With r²SCAN, we obtain for an interstitial H atom (H_i) in Mg14AlSb in P-6m2 a ΔV_rel(H_i) of 3.7 Å3 and a Δμ_tot of the cell upon incorporation of a single H atom of 0.00 μ_B.
With r²SCAN, we obtain for an interstitial H atom (H_i) in Y2Ir2Si in C2/c a ΔV_rel(H_i) of 3.7 Å3 and a Δμ_tot of the cell upon incorporation of a single H atom of 0.00 μ_B.
With r2SCAN+rVV10, we obtain for an interstitial H atom (H_i) in MgHg4Te5 in I-4m2 a ΔV_rel(H_i) of 23.9 Å3 and a Δμ_tot of the cell upon incorporation of a single H atom of 0.00 μ_B.
Calculations on interstitial H in Ga2SiTe in I-42d with r2SCAN+rVV10 yield a ΔV_rel(H_i) of 9.1 Å3 and a Δμ_tot of the cell upon incorporation of a single H atom of 0.00 μ_B.
With r²SCAN, we obtain for an interstitial H atom (H_i) in rutile tin(IV) oxide a ΔV_rel(H_i) of 10.0 Å3 and a Δμ_tot of the cell upon incorporation of a single H atom of 0.00 μ_B.
With r²SCAN, we obtain for an interstitial H atom (H_i) in lead zirconate titanate 50/50 in P4mm a ΔV_rel(H_i) of 1.3 Å3 and a Δμ_tot of the cell upon incorporation of a single H atom of 0.00 μ_B.
With r²SCAN, we obtain for an interstitial H atom (H_i) in copper manganese arsenide in Pnma a ΔV_rel(H_i) of 4.2 Å3 and a Δμ_tot of the cell upon incorporation of a single H atom of 0.97 μ_B.
Calculations on an interstitial H atom (H_i) in Al5Ge in Cmmm with r²SCAN yield a ΔV_rel(H_i) of 4.9 Å3 and a Δμ_tot of the cell upon incorporation of a single H atom of 0.00 μ_B.
With r²SCAN, we obtain for an interstitial H atom (H_i) in Ho4Pd10Ga21 in C2/m (remark: 4f moments left out) a ΔV_rel(H_i) of 3.4 Å3, a Δμ_tot of the cell upon incorporation of a single H atom of 0.00 μ_B and a single-atom hydrogen binding energy in the host of -0.508 eV.
Calculations on an interstitial H atom (H_i) in Ge5Si11 in P1 with r²SCAN yield a ΔV_rel(H_i) of 8.2 Å3 and a Δμ_tot of the cell upon incorporation of a single H atom of 0.00 μ_B.
Calculations on an interstitial H atom (H_i) in zincblende indium monophosphide with r2SCAN+rVV10 yield a ΔV_rel(H_i) of 10.3 Å3 and a Δμ_tot of the cell upon incorporation of a single H atom of 0.93 μ_B.